First-principles data

| compound | symmetry | system | functional | remark | result |
|---|---|---|---|---|---|
| clean InP (110) | - | reaction GeH4(g) → GeH3* + H* (dissociative adsorption; GeH3 goes to the In atom and H to the P atom) at two bonded surface atoms (bare In and bare P), in-plane supercell area 1.47 nm² | HSE06-D3(BJ)//r2SCAN+rVV10 | not checked against measurements | binding energy before reaction (negative if bound) -0.46 eV; overall reaction energy, from the separated reactants to the product -0.57 eV; energy change from the separated reactants to the product, at the best site located -1.01 eV |
| α-quartz silica | - | nearest-neighbor Ge$_\text{Si}$–Zr$_\text{Si}$ pair, charge -1, spin 1/2, about C1 symmetry, nucleus: Zr with 5 O at 1.92 to 2.57 Å, part of the defect, 3.15 Å from the atom with the most spin | DFT-HSE06 | a lower, rearranged state exists; the isotropic part is numerically unsure by about 3 MHz; the isotropic part lacks core polarization | zirconium-91 principal hyperfine coupling (smallest in magnitude) -2.46 MHz; zirconium-91 principal hyperfine coupling (intermediate in magnitude) -2.71 MHz; ⁹¹Zr principal hyperfine coupling constant of largest magnitude -3.46 MHz |
| amorphous-phase InGaZnO$_{4}$ | - | reaction In-O + H2 → In-H + H-O of one molecule with one In-O bond, one scissile bond of 2.2 Å picked for a low-energy TS, attacked In centre bearing 5 O, departing O bearing 2 Zn and 2 In at 103°, 104° and 105° to the scissile bond | PBE0-D3(BJ) on r2SCAN+rVV10 geometries | not checked against measurements; a learned potential made the glass; other bonds change too; the search is unsure in glasses with a metal; includes a lasting rearrangement of the glass | pre-reactive complex energy relative to the separated reactants (free molecule and empty glass) 0.92 eV |
| indium zinc oxide (amorphous, 1 In per 5 Zn) | - | In atom (with a share of the trapped electrons; neighbours O at 2.11, 2.21, 2.21 and 2.57 Å; nearest metal Zn at 2.55 Å; 3.24 Å from the defect) at interstitial H (charge -1; as a hydroxyl; nearest metals Zn at 2.4 Å, Zn at 2.4 Å, Zn at 2.7 Å, Zn at 2.7 Å and Zn at 3.0 Å) | LAK on r2SCAN geometries | such values missed their lab check, which had only other elements; a learned potential made the glass; it may ionize in a larger cell; metals trap two of the electrons, and in HSE06 such forms are almost never as stable as charge +1; includes a lasting rearrangement of the glass | indium-115 quadrupolar coupling C_Q -329 MHz; quadrupolar asymmetry 0.51 |
| O-vacancy defect near the interface of an amorphous Y$_{2}$O$_{3}$ film on amorphous SiO$_{2}$ | - | a-SiO$_{2}$ side, 3.0 Å from interface 1, site with 2 Si nearest neighbors | HISS | one site in one model; a nearby site is lower; a lower state of another sort isn't counted; includes a wider rearrangement of the stack; not converged with the cell's size; the same calculation in HSE06 missed its lab check | (+2/0) charge transition level above the a-Y$_{2}$O$_{3}$ VBM 2.36 eV |
| hexagonal 2H-MoSe$_{2}$ (P63/mmc) with Se sites 2.08% occupied by Sb (6.7×10²⁰ dopants/cm³) | - | non-SOC calculation, bulk layered phase, ordered array of charge-neutral dopants, undoped lattice constants from r2SCAN+rVV10 | LAK on r2SCAN+rVV10 geometries | not checked against measurements | number of valence-band holes per acceptor 1 |
| 4H-SiC | P63mc | P on C's site next to Sc on Si's site, 4H polytype, charge +1, spin 1/2, on the quasi-cubic site of C and the quasi-cubic site of Si, about Cs symmetry | DD-PBE0 on HSE06 geometries | - | total spin-up minus spin-down population of the C atoms 0.85 electrons; total spin-up minus spin-down population of the P atoms 0.01 electrons; total spin-up minus spin-down population of the Sc atoms 0.09 electrons; total spin-up minus spin-down population of the Si atoms 0.05 electrons |
| otherwise H-terminated Si(110) | - | band of the Si-C stretch of CH3 bonded to Si (one mode per cell) at the reacting site after the step SiH3CH3(g) → SiH3* + CH3* (at two bonded surface atoms (bare Si and bare Si)), 1.3 nm² per periodic cell | DFT-PBEsol | not checked against measurements; the product may have lower forms; rough, from few k-points | infrared intensity per cell, sum of the two in-plane polarizations 5.5 km/mol |